Computed values

r2SCAN+rVV10 gives an adsorbed Hf monomer on the clean (0001) surface of beta-Si3N4 (remark: a lower site may have been missed; the surface is metastable, as it has a lower form) a d_min(adatom–N) at the saddle point of the lowest-energy hopping path of 1.89 angstrom, a z_TS − z_top(clean) for the lowest-barrier hop of 1.27 angstrom, a q_Bader(TS), lowest-barrier hop of 1.37 e and an absolute Hirshfeld spin moment of the adatom at the saddle point of the easiest hop of 0.65 μB.